DFT results

With DFT (r2SCAN), we obtain for Ti3AlTe6 (R-3) a density of states within about 0.2 eV of the Fermi level of 0.838 states/eV per atom. Calculations on MgIr2Sn2 (P-3m1) with AM05 yield a density of states within about 0.2 eV of the Fermi level of 0.400 states/eV per atom. Calculations on Ti6Ge2Pt (P-62m) (on the lattice of Ti6Ge2Si) with WC yield a density of states within about 0.2 eV of the Fermi level of 1.267 states/eV per atom. With DFT (r2SCAN), we obtain for MnRh5Cu2 (I4/mmm) (+1.6% biaxial (100) strain at constant perpendicular cell length) a density of states within about 0.2 eV of the Fermi level of 1.133 states/eV per atom, a spin polarisation near the Fermi level of 39.62 %, a largest spin moment on one atom of 3.816 μB, an energy relative to the unstrained cell of 9.168 meV/atom and a mean in-plane stress, positive in tension of 6.673 GPa. With DFT-PBEsol, we obtain for TiVPd4 (C2/m) a density of states within about 0.2 eV of the Fermi level of 0.904 states/eV per atom, a shear modulus (Hill average) of 72.55 GPa, a Young's modulus (Hill average) of 194.8 GPa, a Poisson's ratio (Hill average) of 0.342, a longitudinal speed of sound in a polycrystal of 5.455 km/s and a transverse speed of sound in a polycrystal of 2.671 km/s. Calculations on Ag3In5 (Pmmm) with DFT (LDA) yield a density of states within about 0.2 eV of the Fermi level of 0.359 states/eV per atom. With DFT-PBEsol, we obtain for AuIn4P2 (C2/m) (fixed AuSn4P2 cell) a density of states within about 0.2 eV of the Fermi level of 0.399 states/eV per atom. Calculations on epsilon-Cu3Sn (Pmmn) with DFT (LDA) yield a density of states within about 0.2 eV of the Fermi level of 0.264 states/eV per atom.